Simulation summary

## parallel bilayer of BN in Ab Ab stacking, biaxial strain of -2%, stacking sequence read from the bottom up, capital letters denote anions
r²SCAN+rVV10 results
remark: not checked against measurements
energy relative to Ab Bc stacking: 26.45 meV per unit cell
interlayer spacing between the facing atomic planes: 3.554 Å